Simulation summary

compound	space group	system	method	remark	ballistic electrical conductance per unit transverse length [G₀/nm]	ballistic conductance per unit cross-sectional area [×10¹⁵ S/m²]	ratio of ballistic conductance per cross-sectional area to that of the bulk	conductivity normalised by its bulk value at the same constant τ	majority-spin fraction of the ballistic conductance [%]
TaN	P-6m2	free-standing 3.03 nm thick (0001) film, 21 atomic layers, both faces Ta-terminated, 300 K, current along [1-100]	DFT-r2SCAN	not checked against measurements; magnetic here, unlike the bulk, perhaps spuriously; functionals differ widely on its moments; another spin state competes	7.03	0.180	5.02	5.22	21